gas-phase ion-pair dissociation e⁻ + NHBr2 → NHBr⁺ + Br⁻ + e⁻; CCSD(T)//ωB97X-D3(BJ) (remark: not checked against measurements; a ground state's spin is unsure); thermochemical threshold at 0 K: 8.57 eV
gas-phase dissociative electron attachment e⁻ + Hf(iPr)(OMe)3 → Hf(OMe)3⁻ + iPr; r2SCAN-D4//ωB97X-D3(BJ) (remark: not checked against measurements); thermochemical threshold at 0 K: 2.46 eV
reaction GeH(NH2)2(g) + e⁻ → GeH(NH2)⁺(g) + NH2(g) + 2e⁻; CCSD(T)//ωB97X-D3(BJ) (remark: not checked against measurements); thermochemical threshold at 0 K: 10.58 eV
the gas-phase ion-pair formation e⁻ + BHI → BI⁺ + H⁻ + e⁻; PBE0-D3(BJ)//ωB97X-D3(BJ) (remark: not checked against measurements); thermochemical threshold at 0 K: 11.53 eV